Calculations on an O atom (bonded to 3 Ga; 3.66 Å from the defect) at an O vacancy holding one H (charge -1; as H on metal; the missing O was bonded to 3 Ga; nearest metals Ga at 1.9 Å, Ga at 1.9 Å, Ga at 2.0 Å, Ga at 2.6 Å and Ga at 3.2 Å) in amorphous Ga2O3 with LAK on r2SCAN geometries (remark: such values missed their lab check; a learned potential made the glass; metals trap two of the electrons) yield a ¹⁷O quadrupolar coupling constant C_Q of 5.83 MHz.
With hybrid DFT (HSE06), we obtain for the aluminum-carbon pair (Al_Zr–C_O) in m-zirconium(IV) oxide (charge +2, spin 1/2, on the O site with 3 Zr at a mean 2.09 Å, about C1 symmetry, nucleus: Al with 4 O at 1.81 to 1.94 Å and 1 C at 1.94 Å, part of the defect, 1.94 Å from the atom with the most spin) (remark: the isotropic part lacks core polarization) a smallest-magnitude principal component of A(²⁷Al) of 92.4 MHz, an intermediate-magnitude principal component of A(²⁷Al) of 93.9 MHz and a ²⁷Al principal hyperfine constant Aii (largest in magnitude) of 117 MHz.
With rev-vdW-DF2 with HSE06 band edges, we obtain for Be on La's site in hexagonal La2O3 (P-3m1) (with the pure elements as reservoirs) (remark: not checked against measurements) an E_form (EF at midgap) of 3.88 eV and a lowest-formation-energy charge state at midgap of -1 e.
Calculations on an iridium substitutional on titanium in rutile titanium(IV) oxide (total magnetization (μB): 0 for q = -1, 1 for q = -2) with hybrid DFT (HSE06) (remark: depends on the cell's size; the host also self-traps holes; from an extrapolated curve; such barriers missed their lab check, and real ones can be far lower) yield a Marcus barrier for hole capture in charge state -2 of 1.47 eV.
With DFT (r2SCAN), we obtain for a Ga atom (bonded to 5 O; 3.63 Å from the defect) at interstitial H (charge -1; as a hydroxyl; nearest metals Ga at 2.4 Å, Zn at 2.6 Å, In at 2.8 Å, Ga at 3.0 Å and Ga at 3.1 Å) in amorphous InGaZnO_x (In/Ga/Zn molar ratio 2/3/1) (remark: not checked against measurements; a learned potential made the glass; metals trap two of the electrons, and in HSE06 such forms are almost never as stable as charge +1; includes a lasting rearrangement of the glass; without the cell's charged background, about 0.2 eV higher per unit of positive charge; with the core hole its sign may differ) a Ga 1s binding energy shift in the initial-state approximation, relative to the Ga mean in the pristine film of -0.12 eV and a ΔEB(Ga 1s, initial state) with respect to the same site in the defect-free cell of 0.28 eV.
Calculations on the reaction N2H4* → 2 NH2* on Ru(0001) precovered with 3.1 Me-amd per nm² (1.59 nm² cell, Me-amd: N,N'-dimethylacetamidinate) with harmonic transition-state theory on optB88-vdW//rev-vdW-DF2 (remark: the same calculation in rev-vdW-DF2 missed its lab check on clean surfaces' barriers; any barrier to entering the layer is left out) yield a log10 of the reactive sticking probability at 300 °C, assuming no blocking by the layer of -2.6.
Calculations on single K atom on freestanding monolayer 1H-MoTe2 with a V_Mo defect with RPBE on r2SCAN+rVV10 geometries (remark: not checked against measurements; assumes that the spin changes freely) yield an activation energy for penetration of the sheet from the site where it lands of 2.82 eV.
Calculations on O interstitial near the amorphous HfO2/amorphous SiO2 interface (4.0 Å from interface 1 in a-SiO2, bonded to 2 O for q = +2 and to 3 Hf for q = -2) with hybrid DFT (HSE06) (remark: one site in one model; the defect moves or rebonds away from this site; its depth differs with its charge; this method missed its lab check) yield an effective correlation energy U for defect charge q = +1 of 0.29 eV and an effective correlation energy U for defect charge q = 0 of 0.87 eV.
Calculations on a C atom (bonded to H, 2 C and Mg; one of 4 alike) of intact adsorbed MgCp2 on bare GaN(10-10) (coverage 1.01 per nm²) with r2SCAN ΔSCF on r2SCAN+rVV10 geometries (remark: not checked against measurements; partly dissociated, with a bond stretched by over 18%) yield a C 1s binding energy shift relative to C bonded to H, 2 C and Mg in gas-phase MgCp2 of -0.25 eV, an initial-state effect on the C 1s BE shift relative to the C atom bonded to H, 2 C and Mg in MgCp2 vapor of 1.29 eV and a final-state relaxation contribution to the C 1s core-level binding-energy shift vs. gaseous MgCp2 (C bonded to H, 2 C and Mg) of -1.54 eV.
With ωB97M-V/SMD//B3LYP-D4, we obtain for the Si(OSiH3)(OH)F-OSiH3 + HF2⁻ + NH4⁺ reaction (aqueous, Si-O cleavage, SiO2 cluster model) (explicit solvation by 3 extra waters, 1 molar etchant in preassociated form, associative channel) (remark: this method missed its lab check) a Gibbs energy of activation at 25 °C taken as the largest increase from the reactants or any preceding minimum of 40.9 kJ/mol and a log10 k (Eyring, per bond, k in s⁻¹, 25 °C, 1 M preassociated etchant) of 5.6.
With rev-vdW-DF2, we obtain for an ordered monolayer of the phosphonic acid C4H11O3P (R-PO(OH)2 → RPO3H* + ½ H2, R = butyl) on bare WC(0001), ending in W (packing density 3.42 molecules/nm², 1 per supercell) a number of gauche torsions along the tails, Ng of 0 per cell, an average number of bonds to the surface of 3 per molecule and an average length of the bonds between the molecule's oxygen and surface tungsten of 2.27 Å.
With hybrid DFT (HSE06), we obtain for the N_O defect near the interface of SiO2 with the polar faces of Al0.25Ga0.75N (at 2.1 Å from interface 2 into amorphous SiO2 (Al0.25Ga0.75N (000-1), N face, against SiO2), site bonded to 1 Ga plus 1 Si) (remark: one site in one model; this method missed its lab check; includes rebonding) a vertical charge transition level above the Al0.25Ga0.75N VBM (charge 0 → +1) of 0.02 eV, a relaxation energy after the vertical transition from charge 0 to +1 of 1.62 eV and a mass-weighted atomic displacement on charge capture or emission, ΔQ (+1/0) of 6.0 amu^½ Å.
Calculations on an O atom (bonded to 1 C at 1.45 Å and 1 Si at 1.68 Å with an angle of 118°; 2.3 Å from the defect's centre; 0.5 Å into the amorphous SiO2 from the interface) at an O vacancy (charge 0; 0.6 Å into the amorphous SiO2 from the interface) in a stack of SiO2 film on (11-20)-oriented 4H-SiC with r2SCAN ΔSCF on HSE06 geometries (remark: atoms' shifts narrowly missed their lab check; one small model of the interface) yield an O 1s core-level shift relative to the same atom in the defect-free structure of -0.14 eV.
With hybrid DFT (HSE06), we obtain for a gadolinium substitutional on niobium in B-diniobium pentoxide (Δμi = 0 for all elements, relative to the elemental phases) (remark: a hybrid suits this metal reservoir poorly; the guest's 4f shell is frozen; not checked against measurements) a formation energy (charge 0, Fermi level at VBM) of 2.79 eV.
With hybrid DFT (HSE06), we obtain for N on O's site next to Zn on In's site in bixbyite In2O3 (Ia-3) (in its lowest form at each charge) (remark: not checked against measurements) a V_rel (q = +3, EF = VBM) of 11.3 Å^3 and a relaxation volume in charge state +3 with the Fermi level at the conduction band minimum of 29.1 Å^3.
Calculations on an N atom (bonded to 3 Ga at 1.86 to 2.02 Å and 1 Al at 1.91 Å; 3.2 Å from the defect's centre; 6.0 Å into the Al0.25Ga0.75N from the interface at the Ga face (0001) of GaN) at an N vacancy (charge +3; 6.1 Å into the Al0.25Ga0.75N from the interface at the Ga face (0001) of GaN) in a stack of fully strained Al0.25Ga0.75N on (0001) GaN with r2SCAN ΔSCF on HSE06 geometries (remark: atoms' shifts narrowly missed their lab check; one small model of the interface; the alloy is an ordered stand-in) yield a N 1s core-level shift relative to the same atom in the defect-free structure of 1.26 eV.